DFT results

When SiCl2F* -> SiClF* + Cl* on IrSi(011) with Si termination, in the b < a < c setting is calculated with rev-vdW-DF2 (remark: not checked against measurements), the Δ_rE for separately adsorbed species is -0.60 eV.

When the Hf⁺ + F⁻ ion-pair channel in gas-phase electron–HfF collisions is calculated with B2GP-PLYP-D3(BJ)//ωB97X-D3(BJ) (remark: not checked against measurements; includes a large, rough spin-orbit shift; an atom's spin-orbit lowering may be too small), the thermochemical reaction threshold ΔE(0 K) is 10.01 eV.

When an In atom (bonded to 5 O; to 6 O without the defect; 2.22 Å from the defect) at an O vacancy (charge +2; the missing O was bonded to 1 In, 1 Ga and 2 Zn; nearest metals In at 2.2 Å, Ga at 2.4 Å, Zn at 2.4 Å, Zn at 2.5 Å and In at 3.6 Å) in melt-quenched amorphous InGaZnO4 (quench rate 270 K/ps) is calculated with r2SCAN (remark: such values missed their lab check, which had only other elements; a learned potential made the glass; the sign means little, as η is near 1), the nuclear quadrupole interaction constant C_Q(¹¹⁵In) is -197 MHz and the quadrupolar asymmetry parameter η_Q is 0.96.

We ran DD-PBE0 on HSE06 geometries on Al on Si's site next to interstitial O in beta-Si3N4 in P63/m (charge +1, spin 1, about C1 symmetry, nucleus: Al with 4 N at 1.79 to 1.95 Å and 1 O at 1.92 Å, part of the defect, 1.88 Å from the atom with the most spin) and found that its ²⁷Al C_Q is 13.2 MHz and its spin density integrated over the atom's Voronoi cell is -0.007 electrons.

When an O atom (bonded to 3 In and 1 Zn; 3.59 Å from the defect) at interstitial H (charge +1; as a hydroxyl; nearest metals Zn at 2.4 Å, Ga at 2.5 Å, In at 2.6 Å, In at 2.9 Å and Ga at 3.0 Å) in amorphous In-Ga-Zn-O (In:Ga:Zn = 3:2:1) is calculated with LAK on r2SCAN geometries (remark: such values missed their lab check; a learned potential made the glass), the oxygen-17 quadrupolar coupling C_Q is 3.10 MHz.

We ran rev-vdW-DF2 on the reaction Ta(NH)Cl* → Ta(NH)* + Cl* on N-terminated ε-TaN(10-11) (remark: this method puts whole depositions too far uphill) and found that its Δ_rE for separately adsorbed species is 0.25 eV.

We ran rev-vdW-DF2//r2SCAN+rVV10 on the reaction C2H4(g) → C2H4* (addition to dangling bonds; one C atom bonds to each site) at two neighbouring top atoms (bare Si and bare Si) on 4H-SiC(0001) with H on all other sites (0.98 nm² surface cell) (remark: not checked against measurements; its electronic state is in doubt) and found that its overall reaction energy, from the separated reactants to the product is -3.80 eV.

When a surface O atom (bonded to 3 Zr, and to Ru of the adsorbate; 1.0 Å below the adsorbate-free surface's top heavy atom) beside intact adsorbed RuO4 on hydroxylated monoclinic ZrO2(-111), with 4.5 bridging OH per nm² (coverage 0.75 per nm²) is calculated with r2SCAN+rVV10 (remark: a bond of the surface opens), the shortest O-Zr bond distance is 2.23 Å, the longest O–Zr bond is 2.36 Å and the O(surface)-Ru(adsorbate) bond distance is 2.12 Å.

We ran r2SCAN+rVV10//rev-vdW-DF2 on the reaction MoBr4(g) + SiH4(g) → Mo(s) + SiBr4(g) + 2 H2(g) (remark: this method missed its lab check, putting depositions too far uphill) and found that its electronic contribution to the reaction energy is -1.91 eV, its ΔG_rxn (200 °C, each gas at 1 bar) is -2.24 eV, its ΔG_rxn (300 °C, each gas at 1 bar) is -2.29 eV and its ΔG_rxn (400 °C, each gas at 1 bar) is -2.36 eV.

We ran rev-vdW-DF2 on TiCl4 adsorbed on the clean W(110) surface (coverage 0.88 × 10¹⁴ cm⁻², molecular state) (remark: the same calculation in r2SCAN+rVV10 missed its lab check; at best metastable, as a reacted form is lower in r2SCAN+rVV10) and found that its E_ads (negative for stable adsorption) is -3.44 eV.

When a surface Si atom (bonded to H and 3 Si; 0.3 Å below the adsorbate-free surface's top heavy atom) beside reacted HI (split into I (on Si) and H (on Si)) on pristine p(2×2)-reconstructed Si(100) with buckled dimers (adsorbed at an areal density of 0.85/nm²) is calculated with r2SCAN+rVV10 (remark: other products may be lower), the length of the Si–H bond is 1.49 Å, the minimum Si–Si bond length is 2.36 Å and the upper end of the Si–Si bond-length range is 2.41 Å.

When the reaction RuCp2 → C10H9Ru* + H* (by C-H scission, with the H going to the surface's N; RuCp2 = bis(cyclopentadienyl)ruthenium) at a full inhibitor layer of ethanol (bound by EtOH → C2H5O* + ½ H2; 6.7 per nm²), less one molecule per cell, on bare TiN(100) slab (1.78 nm² supercell) is calculated with r2SCAN+rVV10 (remark: not checked against measurements; a lower path may exist), the TS energy relative to separated reactants is 1.65 eV and the transition-state destabilization by the inhibitor (positive if raised), inhibited minus uninhibited surface at their respective best sites is 1.41 eV.